| crystal | symmetry | system | functional | remark | highest optical phonon frequency at Γ [1/cm] |
|---|---|---|---|---|---|
| N1 Zr1 | P6₃/mmc, hexagonal | (0001)-plane biaxial strain: -1.5%, cell clamped out of plane | GGA-PBE | without LO-TO splitting | 634 |